First-principles data

Task: estimate the DFT (PBEsol) result for Y2Ag (space group P-62m).
Answer: density of states within about 0.4 eV of the Fermi energy 0.983 states/eV per atom

Task: estimate the HSE06 hybrid DFT result for Sc4Ir3 (space group R-3m).
Answer: density of states within about 0.4 eV of the Fermi energy 0.444 states/eV per atom

Q: What does r2SCAN meta-GGA give for Cd substituting for In in HfZrInAl (space group P4mm) (1 in 8)?
A: The density of states within about 0.4 eV of the Fermi energy is 0.626 states/eV per atom.

Task: estimate the HISS result for Nb2Co3Cu (space group R-3m) (remark: doubtful: a missing or small moment may come from starting with too little spin, or none).
Answer: density of states within about 0.4 eV of the Fermi energy 0.604 states/eV per atom

Q: What does HSE12 give for Ga substituting for Zn in AgCuZnGeTe4 (space group I-4) (1 in 5)?
A: The density of states within about 0.4 eV of the Fermi energy is 0.127 states/eV per atom.

Task: estimate the DFT (PBEsol) result for Au3InSbBi (space group P21/m).
Answer: density of states within about 0.4 eV of the Fermi energy 0.427 states/eV per atom

Q: What does r²SCAN+D3(BJ) give for the Sn(Ge) defect in Ba4Zn3Ge (space group Pmm2) (site fraction 1/4)?
A: The density of states within about 0.4 eV of the Fermi energy is 0.861 states/eV per atom.

Q: What does optB88-vdW give for the Te(S)⁰ defect (site 5 of 5) in Nb2W2S5Te3 (space group P3m1) (36 atoms/cell)?
A: The density of states within about 0.4 eV of the Fermi energy is 0.467 states/eV per atom.